Calculated properties

trigonal CsLiPtBr6 (cesium lithium platinum bromide) (P312) by r2SCAN+rVV10 -> electron effective mass for density of states calculations 11 m_e, conduction-band effective DOS at 300 K 9.3e+20 per cm³, energy separation between the two lowest conduction bands 0.03 eV, hole effective mass m_h* 8.6 m_e, valence-band density-of-states effective mass 10 m_e, N_v at 300 K 8.2e+20 per cm³